Computed values

Ni(tmeda)(C2H4)Cl adsorbed on Al-terminated NiAl(100), tmeda: tetramethylethylenediamine by rev-vdW-DF2 (remark: a bond is so stretched that an adsorbate may be little more than its pieces; some starts fell apart, so it may be short-lived) -> d(Ni_ads–Al_surf), shortest 2.46 angstrom, d(C_ads–Al_surf), shortest 2.00 angstrom, d(Cl_ads–Al_surf), shortest 2.46 angstrom, intramolecular Ni–C bond length of the adsorbed species 1.94 angstrom, length of the C–C bond in the adsorbed state 1.52 angstrom, longest C–N bond in the adsorbed species 1.48 angstrom